t-phase Hf<sub>0.5</sub>Zr<sub>0.5</sub>O<sub>2</sub> (space group P42/nmc) with 18.8 cation% Ce, 0 GPa, Hf<sub>13</sub>Zr<sub>13</sub>Ce<sub>6</sub>O<sub>64</sub> quasirandom supercell, single configuration by r²SCAN (remark: the tetragonal cell is distorted, and is tetragonal only on average) => shortest pseudocubic lattice parameter 5.168 Å, intermediate-length cell edge in the pseudocubic setting 5.168 Å, longest pseudocubic lattice constant 5.246 Å
P21/c Hf<sub>0.5</sub>Zr<sub>0.5</sub>O<sub>2</sub> with 18.8% of the cations replaced by Y, charge-balanced by O vacancies at 4.69% site concentration, 0 GPa, Hf<sub>13</sub>Zr<sub>13</sub>Y<sub>6</sub>O<sub>61</sub> quasirandom supercell, single configuration by r²SCAN => shortest pseudocubic lattice parameter 5.204 Å, intermediate-length cell edge in the pseudocubic setting 5.226 Å, longest pseudocubic lattice constant 5.350 Å
tetragonal (P42/nmc) HfO<sub>2</sub>:Ba with Ba at a cation-site fraction of 3.12% and compensating V_O at an O-site fraction of 1.56%, Hf<sub>31</sub>BaO<sub>63</sub> SQS supercell, one configuration, matched to the polar phase's (111) plane at -3% biaxial strain, own lowest-energy orientation by DFT-LDA (remark: not checked against measurements; the tetragonal cell is distorted, and is tetragonal only on average) => shortest pseudocubic lattice parameter 5.013 Å, intermediate-length cell edge in the pseudocubic setting 5.043 Å, longest pseudocubic lattice constant 5.071 Å
t-phase Hf<sub>0.5</sub>Zr<sub>0.5</sub>O<sub>2</sub> (space group P42/nmc) with 6.25 cation% Sn, 0 GPa, Hf<sub>15</sub>Zr<sub>15</sub>Sn<sub>2</sub>O<sub>64</sub> quasirandom supercell, single configuration by HSE (remark: not checked against measurements; the tetragonal cell is distorted, and is tetragonal only on average) => shortest pseudocubic lattice parameter 5.079 Å, intermediate-length cell edge in the pseudocubic setting 5.087 Å, longest pseudocubic lattice constant 5.230 Å
tetragonal (P42/nmc) Hf<sub>0.75</sub>Zr<sub>0.25</sub>O<sub>2</sub>:Sc with Sc at a cation-site fraction of 6.25% and compensating V_O at an O-site fraction of 1.56%, 0 GPa, Hf<sub>23</sub>Zr<sub>7</sub>Sc<sub>2</sub>O<sub>63</sub> quasirandom supercell, single configuration by r²SCAN (remark: not checked against measurements) => shortest pseudocubic lattice parameter 5.068 Å, intermediate-length cell edge in the pseudocubic setting 5.069 Å, longest pseudocubic lattice constant 5.181 Å
tetragonal (P42/nmc) HfO2 with La on 12.5% of the cation sites and compensating vacancies on 3.12% of the O sites, with the dopants clustered on neighbouring sites, stress-free, Hf28La4O62 cell by r²SCAN+rVV10 (remark: not checked against measurements; the tetragonal cell is distorted, and is tetragonal only on average) => shortest pseudocubic lattice parameter 5.133 Å, intermediate-length cell edge in the pseudocubic setting 5.156 Å, longest pseudocubic lattice constant 5.213 Å
tetragonal (P42/nmc) Hf<sub>0.5</sub>Zr<sub>0.5</sub>O<sub>2</sub>:Er with Er at a cation-site fraction of 6.25% and compensating V_O at an O-site fraction of 1.56%, Hf<sub>15</sub>Zr<sub>15</sub>Er<sub>2</sub>O<sub>63</sub> SQS supercell, one configuration, matched to the polar phase's (001) plane at 0% biaxial strain, own lowest-energy orientation by GGA-PBEsol (remark: not checked against measurements; the tetragonal cell is distorted, and is tetragonal only on average) => shortest pseudocubic lattice parameter 5.049 Å, intermediate-length cell edge in the pseudocubic setting 5.086 Å, longest pseudocubic lattice constant 5.252 Å
Al+Ta co-substituted ZrO<sub>2</sub> with the tetragonal P42/nmc structure (cation-site fractions: 3.12% Al, 3.12% Ta), 0 GPa, Zr<sub>30</sub>AlTaO<sub>64</sub> quasirandom supercell, single configuration by r²SCAN+rVV10 (remark: not checked against measurements) => shortest pseudocubic lattice parameter 5.070 Å, intermediate-length cell edge in the pseudocubic setting 5.071 Å, longest pseudocubic lattice constant 5.206 Å
Ce-doped monoclinic ZrO<sub>2</sub> (P21/c) with 6.25% of cation sites substituted, Zr<sub>30</sub>Ce<sub>2</sub>O<sub>64</sub> SQS supercell, one configuration, matched to the polar phase's (111) plane at +3% biaxial strain, own lowest-energy orientation by r²SCAN (remark: not checked against measurements) => shortest pseudocubic lattice parameter 5.040 Å, intermediate-length cell edge in the pseudocubic setting 5.203 Å, longest pseudocubic lattice constant 5.393 Å
antipolar orthorhombic (Pbca) HfO2 with Bi on 12.5% of the cation sites and compensating vacancies on 3.12% of the O sites, stress-free, one quasi-random Hf28Bi4O62 cell by r²SCAN (remark: not checked against measurements) => shortest pseudocubic lattice parameter 5.087 Å, intermediate-length cell edge in the pseudocubic setting 5.133 Å, longest pseudocubic lattice constant 5.266 Å
tetragonal (P42/nmc) HfO2 with Al on 3.12% of the cation sites and Nb on 3.12% of the cation sites, stress-free, one quasi-random Hf30AlNbO64 cell by r²SCAN+rVV10 (remark: not checked against measurements) => shortest pseudocubic lattice parameter 5.040 Å, intermediate-length cell edge in the pseudocubic setting 5.050 Å, longest pseudocubic lattice constant 5.196 Å
antipolar orthorhombic (Pbca) ZrO2 with Sc on 6.25% of the cation sites and compensating vacancies on 1.56% of the O sites, clamped to the polar phase's (001) plane at -2% biaxial strain, in its own lowest orientation, one quasi-random Zr30Sc2O63 cell by GGA-PBEsol (remark: not checked against measurements) => shortest pseudocubic lattice parameter 4.949 Å, intermediate-length cell edge in the pseudocubic setting 5.141 Å, longest pseudocubic lattice constant 5.251 Å
ZrO<sub>2</sub>:Sc,Ta (12.5 and 12.5 cat%, respectively) in the monoclinic P21/c phase, 0 GPa, Zr<sub>24</sub>Sc<sub>4</sub>Ta<sub>4</sub>O<sub>64</sub> quasirandom supercell, single configuration by DFT-LDA (remark: not checked against measurements) => shortest pseudocubic lattice parameter 5.051 Å, intermediate-length cell edge in the pseudocubic setting 5.151 Å, longest pseudocubic lattice constant 5.208 Å
HfO<sub>2</sub> + 3.12 at.% Sr (cation basis), orthorhombic Pbca, antipolar, with 1.56% of O sites empty to balance the dopant charge, Hf<sub>31</sub>SrO<sub>63</sub> SQS supercell, one configuration, matched to the polar phase's (111) plane at -3% biaxial strain, own lowest-energy orientation by GGA-PBEsol (remark: not checked against measurements) => shortest pseudocubic lattice parameter 4.951 Å, intermediate-length cell edge in the pseudocubic setting 5.025 Å, longest pseudocubic lattice constant 5.172 Å
tetragonal (P42/nmc) HfO<sub>2</sub>:Sr with Sr at a cation-site fraction of 6.25% and compensating V_O at an O-site fraction of 3.12%, 0 GPa, Hf<sub>30</sub>Sr<sub>2</sub>O<sub>62</sub> quasirandom supercell, single configuration by HSE (remark: not checked against measurements; the tetragonal cell is distorted, and is tetragonal only on average) => shortest pseudocubic lattice parameter 5.103 Å, intermediate-length cell edge in the pseudocubic setting 5.121 Å, longest pseudocubic lattice constant 5.170 Å
oxygen-deficient tetragonal Hf<sub>0.75</sub>Zr<sub>0.25</sub>O<sub>2</sub> (P42/nmc), 3.12% of O sites vacant with no charge compensation, 0 GPa, Hf<sub>24</sub>Zr<sub>8</sub>O<sub>62</sub> quasirandom supercell, single configuration by r²SCAN+rVV10 (remark: not checked against measurements) => shortest pseudocubic lattice parameter 5.048 Å, intermediate-length cell edge in the pseudocubic setting 5.054 Å, longest pseudocubic lattice constant 5.170 Å